Simulation summary

Compound & Case & Method & Remark & Result \\
\hline
reaction AlH$_3$Cl* + Cu* → AlH$_2$Cl* + CuH* on Al-terminated θ-CuAl$_2$(001) & - & rev-vdW-DF2 & this method missed its lab check; the surface itself rearranges; the saddle has no imaginary mode on a rigid slab & activation energy E$_a$ (reference: reactants adsorbed separately) 0.26 eV \\
bare Cu(111) & reaction Hf(NMe2)4 → Hf(NMe2)3* + NMe2* (Hf(NMe2)4 = tetrakis(dimethylamido)hafnium) at a full inhibitor layer of methanethiol (bound by MeSH → CH3S* + ½ H2; 6.1 per nm²), 1.48 nm² cell, gas at 10 Pa & transition-state theory on rev-vdW-DF2//r²SCAN+rVV10 & not checked against measurements; a surface atom is drawn up, over an unknown barrier; an unconfirmed saddle; with estimated vibrations & log10 of the forward rate constant from the adsorbed state (s⁻¹) at 250 °C -10.6 \\
gas-phase dissociative electron attachment e⁻ + HfF4(PMe3) → HfF3(PMe3)⁻ + F & - & r²SCAN-D4//ωB97X-D3(BJ) & not checked against measurements & thermochemical onset at 0 K 6.66 eV \\
isolated neutral H–Hg atom pair & lowest electronic state found, the interaction energy over the bare nuclei's repulsion & scalar-relativistic r²SCAN & not checked against measurements & screening function φ(0.3 Å) 0.140; screening function φ(0.35 Å) 0.113; screening function φ(0.4 Å) 0.0918; screening function φ(0.45 Å) 0.0746; screening function φ(0.5 Å) 0.0607; screening function φ(0.6 Å) 0.0406 \\